First-principles data

| compound | space group | method | remark | result |
|---|---|---|---|---|
| hexagonal SmPdAs | P6_3mc | r²SCAN | - | states at the Fermi level per eV per atom of its element (Sm 5d) 0.47; states at the Fermi level per eV per atom of its element (Pd 4d) 0.055; states at the Fermi level per eV per atom of its element (As 4s) 0.005; states at the Fermi level per eV per atom of its element (As 4p) 0.067 |
| CsBrF4 | C2/c | r²SCAN | - | energy above hull 7 meV/atom; cohesive energy 2.67 eV/atom; density 3.75 g/cm³ |
| monoclinic Li8AuCd3 | Cm | r²SCAN | - | volume 17.4 Å³/atom |
| SrAg2S2 | P-3m1 | r2SCAN with spin–orbit coupling | - | r2SCAN gap with the coupling 1.25 eV |
| tetragonal Zr2Ni2In | P4_2/mnm | r²SCAN | - | interband ε2 (3 eV) 19; interband ε2 (5 eV) 9.8 |
| C11H10O2 | P-1 | HSE06 | - | calculated least direct gap 3.74 eV; calculated band gap with spin-orbit coupling 3.63 eV |
| orthorhombic ordered Ba0.5Ca0.5Pt5 | Pmmm | r²SCAN | - | reflectance (450 nm) 60 %; reflectance (550 nm) 64 %; reflectance (633 nm) 63 %; reflectance (650 nm) 63 % |
| Cs2CeInBr6 | Pmmn | r2SCAN+U | - | magnetisation 0.026 T |
| triclinic C28H16Br4N4 | P-1 | HSE06 | - | calculated least direct gap 2.77 eV; calculated band gap with spin-orbit coupling 2.63 eV |
| trigonal BaGaIO6 | P312 | HSE06 | - | calculated band gap 4.45 eV |
| cubic Hf3Cu | Pm-3n | r²SCAN | - | interband ε2 (3 eV) 13; interband ε2 (5 eV) 6.1 |
| monoclinic ordered PtTe1.5S0.5 | C2/m | r2SCAN+rVV10 | - | interband ε2 (0.5 eV) 4.7; interband ε2 (0.75 eV) 11; interband ε2 (1 eV) 11; interband ε2 (1.25 eV) 16; interband ε2 (1.5 eV) 19; interband ε2 (2 eV) 20 |
| tetragonal Ca2ZnBiN | P4/mmm | r²SCAN | metallic, and in good metals electrons carry most of the heat | bulk over shear modulus 1.45; longitudinal sound speed 4.63 km/s; transverse sound speed 2.77 km/s; mean sound speed 3.07 km/s; Debye temperature 333 K; minimum lattice thermal conductivity 0.75 W/(m K) |
| hexagonal Mg2MoB6 | P6/mmm | r²SCAN | - | states at the Fermi level 0.13 per eV per atom |
| monoclinic CeAgCl6 | C2/m | r2SCAN+rVV10 | - | nearest neighbours (Ag–Cl) 2.47 Å; nearest neighbours (Ce–Cl) 2.55 Å |
| Li3MnPu2Se6 | C2/m | r²SCAN | - | formation energy -1.51 eV/atom |